Calculated properties

| Crystal | System | Theory | Isotropic ¹H hyperfine coupling a [MHz] | Axial ¹H hyperfine coupling b (A∥ = a + 2b) [MHz] | Net spin on the atom (in its Voronoi cell) [electrons] |
|---|---|---|---|---|---|
| OZn | complex formed by copper at the zinc position and hydrogen in an interstitial position, charge +1, spin 1/2, about Cs symmetry, nucleus: H with 1 O at 0.96 Å and 1 Cu at 1.99 Å, part of the defect, 1.99 Å from the atom with the most spin | DD-PBE0 on HSE06 geometries | 0.93 | 5.81 | -0.008 |